According to r²SCAN+rVV10, SrCa$_3$Ni in P-1 has a quadrupole coupling size (Ni) of 5.96 MHz and a highest NQR line (Ni) of 3.33 MHz.
According to r2SCAN, La$_2$Sc$_4$Ge$_3$O$_2$ in I4/mmm has a quadrupole coupling size (Sc) of 15.3 MHz, a highest NQR line (Sc) of 3.25 MHz, a field gradient Vzz (O) of -0.67 ×10²¹ V/m², a field gradient's asymmetry (O) of 0.00, a quadrupole coupling size (O) of 0.416 MHz and a highest NQR line (O) of 0.125 MHz.